Compound, Space group, Functional, Result
MnAlOF5, Pc, r2SCAN+U, "maximum local moment m_max 2.30 Bohr magnetons; μ_0M_s 0.00 T; lowest energy among non-FM spin configurations, referenced to FM -11.8 meV per magnetic atom"
BaMgHgAs₂, "P3m1, trigonal", r2SCAN+rVV10, mass density 6.32 g/cc; E_compound − E_competing phases 7 meV atom⁻¹; cohesion energy 3.05 eV per atom